Computed values

crystal; space group; case; method; result
MgBi2; C2/m, no. 12; -; G₀W₀@r2SCAN; "lifetime of electrons at 2 eV by G0W0 8.6 fs; inelastic mean free path of electrons at 2 eV by G0W0 6.6 nm; inelastic mean free path of electrons at 5 eV by G0W0 1.68 nm; lifetime of holes at 2 eV by G0W0 6.0 fs; inelastic mean free path of holes at 2 eV by G0W0 4.5 nm"
Y3Ag; Pnma, no. 62; -; G₀W₀@r2SCAN; "lifetime of electrons at 2 eV by G0W0 2.98 fs; inelastic mean free path of electrons at 2 eV by G0W0 0.5 nm; inelastic mean free path of electrons at 5 eV by G0W0 0.2 nm; lifetime of holes at 2 eV by G0W0 1.9 fs; inelastic mean free path of holes at 2 eV by G0W0 0.5 nm"
CuTlAs; P4/nmm, no. 129; -; G₀W₀@r2SCAN; "lifetime of electrons at 2 eV by G0W0 10.1 fs; inelastic mean free path of electrons at 2 eV by G0W0 7.1 nm; inelastic mean free path of electrons at 5 eV by G0W0 1.43 nm; lifetime of holes at 2 eV by G0W0 5.1 fs; inelastic mean free path of holes at 2 eV by G0W0 1.8 nm"
Sr3Au; Cmcm, no. 63; start: r²SCAN; G₀W₀@r2SCAN; "lifetime of electrons at 2 eV by G0W0 2.57 fs; inelastic mean free path of electrons at 2 eV by G0W0 0.7 nm; lifetime of holes at 2 eV by G0W0 1.8 fs; inelastic mean free path of holes at 2 eV by G0W0 0.6 nm; inelastic mean free path of electrons at 5 eV by G0W0 0.2 nm"
W3Sn; Pm-3n, no. 223; -; G₀W₀@r2SCAN; "lifetime of electrons at 2 eV by G0W0 8.9 fs; inelastic mean free path of electrons at 2 eV by G0W0 3.0 nm; inelastic mean free path of electrons at 5 eV by G0W0 0.98 nm; lifetime of holes at 2 eV by G0W0 13.7 fs; inelastic mean free path of holes at 2 eV by G0W0 4.0 nm"
Co2Ga2Ge; P-3m1, no. 164; -; G₀W₀@r2SCAN; "lifetime of electrons at 2 eV by G0W0 7.2 fs; inelastic mean free path of electrons at 2 eV by G0W0 4.3 nm; inelastic mean free path of electrons at 5 eV by G0W0 2.3 nm; lifetime of holes at 2 eV by G0W0 2.3 fs; inelastic mean free path of holes at 2 eV by G0W0 0.4 nm"
Li2In2Sn; P-3m1, no. 164; -; G₀W₀@r2SCAN; "lifetime of electrons at 2 eV by G0W0 8.9 fs; inelastic mean free path of electrons at 2 eV by G0W0 11.3 nm; inelastic mean free path of electrons at 5 eV by G0W0 2.42 nm; lifetime of holes at 2 eV by G0W0 6.4 fs; inelastic mean free path of holes at 2 eV by G0W0 5.9 nm"
Pd4Cu; I4/m, no. 87; start: r²SCAN; G₀W₀@r2SCAN; "lifetime of electrons at 2 eV by G0W0 6.9 fs; inelastic mean free path of electrons at 2 eV by G0W0 8.9 nm; lifetime of holes at 2 eV by G0W0 1.6 fs; inelastic mean free path of holes at 2 eV by G0W0 0.5 nm; inelastic mean free path of electrons at 5 eV by G0W0 2.8 nm"
Fe2GeSi; P4/mmm, no. 123; -; G₀W₀@r2SCAN; "lifetime of electrons at 2 eV by G0W0 8.4 fs; inelastic mean free path of electrons at 2 eV by G0W0 5.3 nm; inelastic mean free path of electrons at 5 eV by G0W0 2.2 nm; lifetime of holes at 2 eV by G0W0 8.6 fs; inelastic mean free path of holes at 2 eV by G0W0 1.7 nm"
Li2Pt2Sn; P-3m1, no. 164; -; G₀W₀@r2SCAN; "lifetime of electrons at 2 eV by G0W0 6.3 fs; inelastic mean free path of electrons at 2 eV by G0W0 6.1 nm; inelastic mean free path of electrons at 5 eV by G0W0 1.38 nm; lifetime of holes at 2 eV by G0W0 8.8 fs; inelastic mean free path of holes at 2 eV by G0W0 1.6 nm"
Nb4SiC3 MAX phase; -; -; G₀W₀@r2SCAN; "lifetime of electrons at 2 eV by G0W0 7.3 fs; inelastic mean free path of electrons at 2 eV by G0W0 2.8 nm; inelastic mean free path of electrons at 5 eV by G0W0 0.9 nm; lifetime of holes at 2 eV by G0W0 8.8 fs; inelastic mean free path of holes at 2 eV by G0W0 4.3 nm"
SrPtIn2; Cmcm, no. 63; -; G₀W₀@r2SCAN; "lifetime of electrons at 2 eV by G0W0 11.1 fs; inelastic mean free path of electrons at 2 eV by G0W0 5.1 nm; inelastic mean free path of electrons at 5 eV by G0W0 1.1 nm; lifetime of holes at 2 eV by G0W0 6.6 fs; inelastic mean free path of holes at 2 eV by G0W0 3.0 nm"
Sc2Cu2P3; C2/m, no. 12; -; G₀W₀@r2SCAN; "lifetime of electrons at 2 eV by G0W0 8.6 fs; inelastic mean free path of electrons at 2 eV by G0W0 1.6 nm; inelastic mean free path of electrons at 5 eV by G0W0 0.8 nm; lifetime of holes at 2 eV by G0W0 10.9 fs; inelastic mean free path of holes at 2 eV by G0W0 2.9 nm"
Mg6TlIn3; P21/m, no. 11; -; G₀W₀@r2SCAN; "lifetime of electrons at 2 eV by G0W0 9.3 fs; inelastic mean free path of electrons at 2 eV by G0W0 8.6 nm; inelastic mean free path of electrons at 5 eV by G0W0 2.0 nm; lifetime of holes at 2 eV by G0W0 7.7 fs; inelastic mean free path of holes at 2 eV by G0W0 6.9 nm"
HfTi2C; Cmmm, no. 65; -; G₀W₀@r2SCAN; "lifetime of electrons at 2 eV by G0W0 4.4 fs; inelastic mean free path of electrons at 2 eV by G0W0 1.5 nm; inelastic mean free path of electrons at 5 eV by G0W0 0.3 nm; lifetime of holes at 2 eV by G0W0 2.6 fs; inelastic mean free path of holes at 2 eV by G0W0 0.7 nm"
Hf3Ge2; P4/mbm, no. 127; -; G₀W₀@r2SCAN; "lifetime of electrons at 2 eV by G0W0 8.0 fs; inelastic mean free path of electrons at 2 eV by G0W0 3.5 nm; inelastic mean free path of electrons at 5 eV by G0W0 0.6 nm; lifetime of holes at 2 eV by G0W0 5.1 fs; inelastic mean free path of holes at 2 eV by G0W0 1.5 nm"